DFT results

Task: estimate the SevenNet-l3i5 (machine-learned potential) result for the Li_{i}^× defect in ZnK4As2 [R-3m, rhombohedral] (28-atom cell, from the pure elements).
Answer: E_form 0.06 eV

Task: estimate the PET-OMat-S (machine-learned potential) result for the V_{Al}^× defect in AlNbTiC [P-3m1, trigonal] (32-atom cell, from the pure elements).
Answer: E_form 2.74 eV

Task: estimate the PET-OMat-S (machine-learned potential) result for the H_{i}^× defect in AlGa3N4 [Cm, monoclinic] (32-atom cell, from the pure elements).
Answer: E_form 1.79 eV

Q: What does DFT (PBE) give for the Y_{Sc}^× defect in InSc4Y3N8 [Pmmm, orthorhombic] (32-atom cell, from the pure elements) (remark: doubtful: it includes the strain energy of another functional's geometry)?
A: The E_form is 0.45 eV.

Q: What does DFT (LDA) give for a neutral Sc vacancy in ScTaS6 [Pm] (32-atom cell, from the pure elements) (remark: doubtful: it includes the strain energy of another functional's geometry)?
A: The E_form is 7.03 eV.

Q: What does DFT (PBEsol) give for the V_{Ti}^× defect in MoNbTiSi6 [P2, monoclinic] (36-atom cell, from the pure elements)?
A: The E_form is 3.76 eV.

Q: What does DFT (PBEsol) give for a neutral Pt-on-Pd antisite in L10 PdPt [P4/mmm] (32-atom cell, Pt-rich)?
A: The E_form is -0.05 eV.

Q: What does PBE+D3(BJ) give for a neutral S vacancy (site 7 of 7) in Sn4S7Se [Pm] (24-atom cell, from the pure elements)?
A: The E_form is 1.66 eV.

Task: estimate the DFT (PBEsol) result for the V_{Cs}^× defect (site 2 of 2) in ZrCs2Br3I3 [R3m, rhombohedral] (36-atom cell, from the pure elements) (remark: doubtful).
Answer: E_form 4.18 eV

Task: estimate the PBE+D3(BJ) result for the V_{Al}^× defect (site 2 of 3) in Al3Ga2Sb5 [Cm, monoclinic] (30-atom cell, from the pure elements) (remark: doubtful: it includes the strain energy of another functional's geometry).
Answer: E_form 2.44 eV

Task: estimate the PET-MAD-S 1.6 (machine-learned potential) result for the Sn_{Si}^× defect (site 7 of 11) in SnSi11 [Cm, monoclinic] (36-atom cell, Si-rich).
Answer: E_form -1.51 eV

Task: estimate the SCAN result for the H_{i}^× defect in Al4CuRu [I422, tetragonal] (24-atom cell, from the pure elements) (remark: doubtful: it includes the strain energy of another functional's geometry).
Answer: E_form 0.70 eV

Q: What does DFT (PBEsol) give for a neutral Pd vacancy in L12 Pd3Fe [Pm-3m] (32-atom cell, Pd-rich)?
A: The E_form is 1.69 eV.

Q: What does PET-OMat-S (machine-learned potential) give for the V_{W}^× defect in WSiC2 [P6_3mc, hexagonal] (32-atom cell, from the pure elements)?
A: The E_form is 2.53 eV.

Task: estimate the PET-OMat-S (machine-learned potential) result for the V_{Se}^× defect (next to 3 Hf) in Sn2HfS4Se2 [P3m1, trigonal] (36-atom cell, from the pure elements) (remark: doubtful: it includes the strain energy of another functional's geometry).
Answer: E_form 3.08 eV

Q: What does DFT (PBEsol) give for a neutral Mg vacancy (site 1 of 2) in Mg3ZnO4 [Pmmm] (32-atom cell, from the pure elements)?
A: The E_form is 7.93 eV.

Task: estimate the DFT (PBE) result for the V_{Ge}^× defect in GeSi11 [P3m1, trigonal] (48-atom cell, Si-rich) (remark: doubtful: the reference from which the result counts may be unsound).
Answer: E_form 3.46 eV

Q: What does vdW-DF-cx give for a neutral P vacancy (next to 3 Nb and 3 Ta) in TaNb2P3 [P-6m2] (24-atom cell, from the pure elements) (remark: doubtful: it includes the strain energy of another functional's geometry)?
A: The E_form is 4.59 eV.

Task: estimate the DFT (PBEsol) result for the Cu_{Sn}^× defect (next to 2 Au and 4 Cu) in Sn3Cu2Au [P-1, triclinic] (24-atom cell, from the pure elements).
Answer: E_form 1.21 eV

Task: estimate the DFT (r2SCAN) result for the V_{W}^× defect in WTaS4 [P-6m2, hexagonal] (24-atom cell, from the pure elements) (remark: doubtful: it includes the strain energy of another functional's geometry).
Answer: E_form 6.37 eV

Q: What does DFT (PBEsol) give for the S_{Se}^× defect (site 1 of 3) in CdMgSSe [Pmm2, orthorhombic] (24-atom cell, from the pure elements)?
A: The E_form is -0.38 eV.

Task: estimate the vdW-DF-cx result for a neutral O interstitial in PtSeS [P3m1] (36-atom cell, from the pure elements) (remark: doubtful: it includes the strain energy of another functional's geometry).
Answer: E_form 0.11 eV

Task: estimate the DFT (r2SCAN) result for the V_{Na}^× defect (site 2 of 2) in NbTaNa2O6 [R3, rhombohedral] (40-atom cell, from the pure elements) (remark: doubtful: it includes the strain energy of another functional's geometry).
Answer: E_form 4.91 eV

Task: estimate the PET-MAD-S 1.6 (machine-learned potential) result for the V_{Rb}^× defect in WRbN2F [P4/mmm, tetragonal] (30-atom cell, from the pure elements).
Answer: E_form 3.10 eV